| Formula | Symmetry | System | Theory | Remark | Result |
|---|---|---|---|---|---|
| gas-phase reaction Ta(OtBu)5 + H2O → Ta(OH)(OtBu)4 + tBuOH | - | - | transition-state theory on ωB97M(2)//PBE0-D3(BJ) | not checked against measurements; the saddle lies below the separated products; the reactants first form a complex; the barrier from the reactants' complex may be much higher | log10(k′/s⁻¹), with k′ the pseudo-first-order rate constant at 100 Pa co-reactant and 200 °C 3.6; log10(k′/s⁻¹), with k′ the pseudo-first-order rate constant at 100 Pa co-reactant and 300 °C 3.3; log10(k′/s⁻¹), with k′ the pseudo-first-order rate constant at 100 Pa co-reactant and 400 °C 3.1 |
| isolated neutral Si–Os atom pair | - | lowest-lying state found, unrestricted orbitals | scalar-relativistic r2SCAN | - | net unpaired electron count at an internuclear distance of 1.2 Å 0.00; net unpaired electron count at an internuclear distance of 1.4 Å 2; net unpaired electron count at an internuclear distance of 1.5 Å 2; net unpaired electron count at an internuclear distance of 1.6 Å 2; net unpaired electron count at an internuclear distance of 1.8 Å 2; net unpaired electron count at an internuclear distance of 2 Å 2 |
| low-density amorphous InGaZnO$_4$ (5.53 g/cm³) | - | In atom (bonded to 6 O; 3.81 Å from the defect) at an O vacancy holding one H (charge +1; as H on metal; the missing O was bonded to 4 In; nearest metals In at 2.2 Å, In at 2.3 Å, In at 2.5 Å, In at 2.5 Å and Ga at 3.5 Å) | DFT-r2SCAN | not checked against measurements; a learned potential made the glass; without the cell's charged background, about 0.2 eV higher per unit of positive charge; with the core hole its sign may differ | In 1s binding energy shift without final-state effects, relative to the In average in the defect-free film 0.28 eV; defect-induced initial-state shift in the In 1s binding energy of the same atom 0.10 eV |
| 3-atom Pt nucleus on a Mo(110) substrate | - | lowest-energy structure found, unreacted with the surface | DFT-PBEsol | the same calculation in r2SCAN+rVV10 missed its lab check; the program warned about an electronic state | E$_b$/n relative to isolated gas-phase atoms (positive = bound) 7.03 eV |
| amorphous indium gallium oxide with an atomic In:Ga ratio of 3:1 | - | In atom (bonded to 5 O; 3.76 Å from the defect) at an O vacancy holding one H (charge -1; as H on metal; the missing O was bonded to 3 In and 1 Ga; nearest metals In at 2.0 Å, Ga at 2.1 Å, In at 2.5 Å, In at 3.3 Å and In at 3.6 Å) | HSE06 on r2SCAN geometries | such values missed their lab check, which had only other elements; a learned potential made the glass; it may ionize in a larger cell; metals trap two of the electrons, and in HSE06 such forms are almost never as stable as charge +1; includes a lasting rearrangement of the glass | ¹¹⁵In NQCC (C_Q) 302 MHz |
| amorphous In-Ga-Zn-O (In:Ga:Zn = 1:1:4) | - | In atom (neighbours O at 2.01, 2.09, 2.17, 2.20 and 2.22 Å; nearest metal Zn at 2.67 Å; 4.36 Å from the defect) at an O vacancy (charge +1; the missing O was bonded to 1 Ga and 3 Zn; nearest metals Ga at 1.7 Å, Zn at 1.7 Å, Zn at 2.2 Å, Zn at 2.6 Å and Zn at 2.9 Å) | HSE06 on r2SCAN geometries | not checked against measurements; a learned potential made the glass; this method's Ga and In couplings were 30 to 70% too small in two measured radicals; the isotropic part lacks core polarization; this form is never the stable one in HSE06 | A$_{iso}$(¹¹⁵In) 36.7 MHz; principal value of A(¹¹⁵In) with the smallest magnitude 35.3 MHz; intermediate-magnitude principal value of the ¹¹⁵In hyperfine tensor 35.5 MHz; ¹¹⁵In hyperfine coupling tensor principal component (largest in magnitude) 39.2 MHz |
| clean CoSi$_2$(111) surface with Si–Co–Si trilayer termination | - | C atom (bonded to 3 F, and to Si of the surface) of intact adsorbed CF3, surface coverage 0.91 nm⁻² | RPBE ΔSCF on r2SCAN+rVV10 geometries | not checked against measurements; at best metastable, as a reacted form is lower | E$_B$(C 1s) + Φ(adsorbate-free surface) − E$_B$(C 1s of C bonded to 4 H in gas-phase CH$_4$) 3.80 eV |
| otherwise H-terminated Ge(001)-2×1 with −3.0% in-plane strain | - | reaction B2H6(g) → BH3* + BH3(g) (dissociative adsorption) at the two atoms of one dimer (bare Ge and bare Ge), 2.41 nm² surface cell | RPBE//r2SCAN+rVV10 | not checked against measurements | binding energy before reaction (negative if bound) 0.21 eV; ΔE$_{rxn}$ from the separated reactants to the separated products 1.43 eV; reaction energy from separated reactants to separated products, best site found 1.07 eV |
| WO$_3$ | P2$_1$/c | F$_{O}$ defect, 4e position, CN = 2 (W), average neighbour distance 1.91 Å | DD-RSH-CAM | - | nearest-neighbour F–W distance, charge state +1 2.02 Å; displacement of F from the lattice site in charge state +1 0.05 Å; nearest-neighbour F–W distance, charge state 0 2.02 Å; displacement of F from the lattice site in charge state 0 0.07 Å |
| Si(100)-(2×1) with mixed OH/H termination (one OH and one H on every dimer, all OH on a common side of the row) in which 3.4 OH/nm² have been swapped for Cl | - | 1.18 nm² surface cell | RPBE//r2SCAN+rVV10 | r2SCAN+rVV10 missed its lab check on level shifts | change in vacuum level on surface modification, aligned to the potential in the slab interior 0.94 eV |
| W in place of one Si atom 1.4 Å below the Si-terminated NiSi2(111) surface | - | - | BEEF-vdW on rescaled rev-vdW-DF2 geometries | the same calculation in rev-vdW-DF2 missed its lab check on pure metals | W_Si defect formation energy with chemical potentials from solid W and solid Si 1.71 eV; impurity segregation energy, E(this site) − E(same site type 4.6 Å deep) 0.43 eV |
| an isolated pair of neutral Ti and Hg atoms | - | lowest electronic state found, head-on collision, by centre-of-mass energy | scalar-relativistic Hartree-Fock | not checked against measurements | minimum internuclear distance at a collision energy of 3 eV 2.182 Å; minimum internuclear distance at a collision energy of 10 eV 1.796 Å; minimum internuclear distance at a collision energy of 30 eV 1.464 Å; minimum internuclear distance at a collision energy of 100 eV 1.134 Å; minimum internuclear distance at a collision energy of 300 eV 0.880 Å; minimum internuclear distance at a collision energy of 1000 eV 0.647 Å |
| Si$_2$N$_2$O | Cmc2$_1$ | V$_{Si}$ defect, spin state with total moment 1 μB for defect charge +1 and 0 μB for defect charge 0 | HISS | - | generalized coordinate change ΔQ, charge states +1/0 1.76 amu^½ Å; maximum ionic displacement between the +1 and 0 charge states 0.23 Å |
| rutile TiO2 with 2 Al for Ti and 1 O vacancy in 16 formula units | - | lowest arrangement found, (001) film at 0% biaxial strain, space group Fmm2, the ideal rutile cell's axes a ≤ b | PBEsol on r2SCAN+rVV10 geometries | not checked against measurements | site-averaged aa component of the O Born effective charge tensor -2.73 e; bb component of the Born effective charge tensor averaged over O sites -2.73 e; mean Born effective charge Z*$_{cc}$ of O -3.44 e |
| substitutional B on one Al site 2.8 Å below the Al-terminated RuAl(100) surface | - | - | rev-vdW-DF2 | this method missed its lab check on pure metals | ΔE for host + BH$_3$(g) → host with B in place of one Al + 3/2 H$_2$(g) + Al(s) 1.24 eV; impurity segregation energy, E(this site) − E(same site type 5.8 Å deep) 0.25 eV |
| SiCl4 adsorbed on diamond(100)-(2×1), with one H on each dimer atom | - | coverage 0.99 per nm², intact | r2SCAN+rVV10 | - | net charge of the adsorbed species by Bader partitioning -0.01 e; adsorption-induced vacuum level shift -0.01 eV |
| CH$_2$CCHCCH$_2$(ads) → CH$_2$CCH(ads) + CH$_2$C(ads) on mixed-terminated (Al/Sc) Al$_3$Sc(111) | - | - | r2SCAN+rVV10//rev-vdW-DF2 | the same calculation in rev-vdW-DF2 missed its lab check | activation barrier relative to the adsorbed reactant 1.20 eV |
| bare Ni(111) surface | - | ordered monolayer of the thiol C4H10S (R-SH → RS* + ½ H2, R = butyl), coverage 3.85 molecules nm⁻², 1 per surface cell | r2SCAN+rVV10 on rev-vdW-DF2 geometries | not checked against measurements | average reaction energy per adsorbate (uncoated surface and gas as reference, negative = favourable) -2.08 eV; bare-substrate work function 5.01 eV |
| reaction HCN* → CN* + H* on Si-terminated ZrSi2(021) (axes c < a < b) | - | - | optB88-vdW//rev-vdW-DF2 | not checked against measurements | surface reaction energy ΔE, each adsorbate in its own cell -0.09 eV |
| Ir(CH$_2$CHCH$_2$)$_3$* → Ir(CH$_2$CHCH$_2$)$_2$(CH$_2$CHCH)* + H* step on the Si-terminated IrSi(011) slab (axes b < a < c) | - | - | harmonic transition-state theory on rev-vdW-DF2 | this method missed its lab check on barriers | log10(k$_f$/s⁻¹) at 200 °C 3.8; log10(k$_f$/s⁻¹) at 300 °C 5.4; log10(k$_f$/s⁻¹) at 400 °C 6.6; log10 of the reverse reaction rate per site in s⁻¹ at unit coverages and 300 °C -4.7; log10 γ at 300 °C, γ = reaction probability per gas-surface collision 0.0 |
| gas-phase reaction [B(SiMe3)3]2 → 2 B(SiMe3)3 | - | - | ωB97M(2)//PBE0-D3(BJ) | not checked against measurements; a species has a lower, rearranged form; the dimer is a loose pair | heat of dissociation at 298 K 47.2 kJ/mol |
| amorphous SiO$_2$ (low density) | - | one H2O molecule, bottleneck geometry for a single cell: centre to nearest atom of the empty glass 3.04 Å, shortest guest–glass separation H···O 2.51 Å | PBE0-D3(BJ) on r2SCAN+rVV10 geometries | not checked against measurements; the glass is a bond-switching model; one of the path's saddles is unconfirmed, so the barrier may be too low; a lower path may be missing | permeation barrier (highest point on the lowest-barrier path through the glass, relative to the free gas) -0.26 eV; diffusion barrier (highest point on the lowest-barrier path through the glass, relative to the lowest-energy site) 0.22 eV |
| gaseous RhF3 | - | name: rhodium trifluoride | ωB97M-V//ωB97X-D3(BJ) | a ground state's spin is unsure | weight of Rh-centered 4d orbitals in the relaxed anion's excess-electron orbital 75 %; weight of F-centered 2p orbitals in the relaxed anion's excess-electron orbital 21 %; root-mean-square orbital radius r$_{rms}$ of the excess electron (relaxed anion) 1.2 Å |
| HfZrO$_4$ | P$\bar{1}$ | Na$_{Hf}$ defect, atomically ordered alloy | DD-RSH-CAM | - | maximum stable charge state, q$_{max}$ 1 e; lowest stable defect charge state -3 e |